Simulation summary

Bi5La8Te [I-4, no. 82]
functional: r2SCAN
cell volume per atom: 34.3 Å³/atom

CsCl-type ThTe(110) on hexagonal InN(10-10)
functional: r²SCAN+rVV10 with HSE06 band edges
remark: this method failed a lab check: a barrier's change between two metals on one substrate
Ec − EF at the interface: -1.05 eV
EF − Ev at the interface: 1.73 eV

CuPd(110) coating on fluorite-structured CaF2(111)
functional: r²SCAN+rVV10
remark: this method failed a lab check: a work of adhesion's change between two substrates
work of separation: 0.540 J/m²
Wad (capped at 2γ_metal): 0.539 J/m²
angle of contact: 136 degrees

cubic Sc3InN(110) on a tetragonal CoPt(100) substrate
functional: r²SCAN+rVV10
work of separation: 4.28 J/m²
minimum atom–atom distance between film and substrate: 2.39 Å
ΔΦ (Sc3InN relative to CoPt): -1.87 eV

Fm-3m CoSi2(111) on Fm-3m Cu(111), fit 2
functional: r²SCAN+rVV10
work of separation: 3.12 J/m²
minimum atom–atom distance between film and substrate: 2.26 Å
ΔΦ (CoSi2 relative to Cu): 0.214 eV

stack of two PbBi2Te2S2 monolayers
functional: r²SCAN+rVV10
remark: this method failed a lab check: work of separation
work of separation: 0.295 J/m²

orthorhombic HfSi(210) on rhombohedral CaPtF6(10-11)
functional: r²SCAN+rVV10 with HSE06 band edges
remark: this method failed a lab check: a barrier's change between two metals on one substrate
Ec − EF at the interface: 1.83 eV
EF − Ev at the interface: 2.82 eV

cubic VN(100) on trigonal MgAl2C2(0001)
functional: r²SCAN+rVV10 with HSE06 band edges
remark: this method failed a lab check: a barrier's change between two metals on one substrate
Ec − EF at the interface: 1.76 eV
EF − Ev at the interface: 0.771 eV

In0.3125Ga0.6875N/In0.0625Al0.125Ga0.8125N on ZnO(10−10)
functional: HSE06 + SOC
barrier height for electrons going from In0.3125Ga0.6875N to In0.0625Al0.125Ga0.8125N: 0.631 eV
calculated bandgap of In0.3125Ga0.6875N: 2.12 eV
calculated bandgap of In0.0625Al0.125Ga0.8125N: 3.04 eV

Fm-3m MgO(100) on Fm-3m Xe(100)
functional: r²SCAN+rVV10 with HSE06 band edges
barrier height for holes going from MgO to Xe: 1.92 eV
barrier height for electrons going from Xe to MgO: 1.65 eV

AgTc electrode on a-ZrO2
functional: r²SCAN with HSE06 band edges
remark: a learned potential made the glass; doubtful
EF − Ev at the interface: 3.85 eV

Ta3In electrode on a-ZrO2
functional: r2SCAN
remark: a learned potential made the glass
separated-electrode WF: 4.05 eV
unrelaxed interfacial separation energy per unit area: 1.62 J/m²

cubic NaCl(100) on a tetragonal Sr3Ti2O7(001) substrate, coincidence cell 2
functional: r²SCAN+rVV10
work of separation: 0.311 J/m²
minimum atom–atom distance between film and substrate: 2.35 Å
interface dipole: 0.238 eV

Co(0001) coating on rock salt-structured NaCl(110)
functional: r²SCAN+rVV10
interface spacing: 2.43 Å

R-3m Bi2Te2S(0001) on F-43m InP(111)A, fit 2
functional: r²SCAN+rVV10 with HSE06 band edges
barrier height for holes going from Bi2Te2S to InP: -0.821 eV
barrier height for electrons going from InP to Bi2Te2S: -1.97 eV

tetragonal YSi2(001) on a tetragonal Cu2CdSnS4(001) substrate
functional: r²SCAN+rVV10
minimum atom–atom distance between film and substrate: 2.34 Å
interface dipole: -0.101 eV

fcc Au(111) on rock-salt LiI(100)
functional: r²SCAN+rVV10 with HSE06 band edges
remark: this method failed a lab check: a barrier's change between two metals on one substrate
Ec − EF at the interface: 3.24 eV
EF − Ev at the interface: 1.72 eV

chalcopyrite CuBS2(101) on a monoclinic BiVO4(010) substrate
functional: r²SCAN+rVV10
work of separation: 0.766 J/m²
minimum atom–atom distance between film and substrate: 1.92 Å
interface dipole: -0.156 eV

tetragonal LaOBr(001) on a delafossite CuCrO2(1-102) substrate
functional: r²SCAN+rVV10
work of separation: 0.399 J/m²
minimum atom–atom distance between film and substrate: 2.83 Å
interface dipole: -0.381 eV

Fm-3m BaF2(111) on F-43m InP(111)A, fit 3
functional: r²SCAN+rVV10
work of separation: 0.647 J/m²
minimum atom–atom distance between film and substrate: 2.35 Å
interface dipole: -0.954 eV

tetragonal K2MgH4(001) with a cubic Mg2Sn(110) overlayer, coincidence cell 2
functional: r²SCAN+rVV10 with HSE06 band edges
barrier height for holes going from Mg2Sn to K2MgH4: 2.28 eV
barrier height for electrons going from K2MgH4 to Mg2Sn: -2.28 eV

P63/mmc Cr2AlC(0001) on Cm ScAl3N4(010) [wurtzite (11-20)]
functional: r²SCAN+rVV10
minimum atom–atom distance between film and substrate: 1.88 Å
interface dipole: 1.08 eV

cubic ZrRu(110) on a tetragonal Pd4Se(100) substrate
functional: r²SCAN+rVV10
work of separation: 4.22 J/m²
minimum atom–atom distance between film and substrate: 2.59 Å
ΔΦ (ZrRu relative to Pd4Se): -0.565 eV

rhombohedral Ca2PI(10-14) with a cubic PbSe(100) overlayer
functional: r²SCAN+rVV10 with HSE06 band edges
barrier height for holes going from PbSe to Ca2PI: 0.515 eV
barrier height for electrons going from Ca2PI to PbSe: -1.50 eV